DFT results

Crystal, Space group, Functional, Remark, Bulk over shear modulus, Longitudinal sound speed [km/s], Transverse sound speed [km/s], Mean sound speed [km/s], Debye temperature [K], Minimum lattice thermal conductivity [W/(m K)]
monoclinic Fe₇Ge₃, "C2/m, No. 12", DFT (r2SCAN), "metallic, and in good metals electrons carry most of the heat", 2.67, 5.14, 2.57, 2.88, 369, 1.1
rhombohedral La₂NiPt₆B, "R3̄m, No. 166", DFT (r2SCAN), "metallic, and in good metals electrons carry most of the heat", 3.13, 4.00, 1.89, 2.13, 241, 0.63
tetragonal Li₂Sr₃, "P4₂/mnm, No. 136", DFT (r2SCAN), "metallic, and in good metals electrons carry most of the heat", 1.68, 3.24, 1.86, 2.07, 177, 0.32
triclinic Co₂As₂O₅, "P1̄, No. 2", r²SCAN+U, -, 1.72, 4.20, 2.40, 2.67, 334, 0.89
cubic BaMg₄Mn₆O₁₅, "Im3̄m, No. 229", r²SCAN+U, "metallic, and in good metals electrons carry most of the heat", 1.77, 7.16, 4.06, 4.52, 607, 1.7
orthorhombic FrOCN, "Ima2, No. 46", DFT (r2SCAN), -, 2.67, 2.36, 1.18, 1.32, 139, 0.33
orthorhombic Sc₃RuSi₃, "Pnma, No. 62", DFT (r2SCAN), "metallic, and in good metals electrons carry most of the heat", 1.65, 7.21, 4.18, 4.63, 535, 1.3
tetragonal SrCu₆Ge₂, "P4/mmm, No. 123", DFT (r2SCAN), "metallic, and in good metals electrons carry most of the heat", 1.98, 4.60, 2.53, 2.82, 337, 0.87